compound & space group & system & method & result \\
\hline
ordered Sn$_{0.2}$Ge$_{0.7}$Si$_{0.1}$ & P1, #1 & - & MACE-MPA-0 (machine-learned potential) & atomic volume 25 Å³ per atom \\
dicopper tin trisulfide (Cu$_{2}$SnS$_{3}$) & Imm2, #44 & biaxial ε$_{∥}$ = -2%, (001) plane & r²SCAN-L & D(E) averaged from about 0.2 eV below to about 0.2 eV above E$_{F}$ 0.048 states/eV per atom \\
LaY2LuO6 & P3m1 & -1.5% biaxial strain in the (0001) plane, other dimensions held & DFT-PBEsol & strain energy 7.783 meV/atom; direction-averaged in-plane stress σ$_{ip}$ (positive for tension) -6.262 GPa \\
Mn5Fe & P-62m & - & PET-OMat-S (machine-learned potential) & atomic volume 11 Å³ per atom \\